First-principles data

TiIrAl3 (space group P3m1) by PET-MAD-S 1.6 (machine-learned potential) (remark: without LO-TO splitting) -> highest phonon wavenumber at q = 0 (without LO–TO splitting) 384 1/cm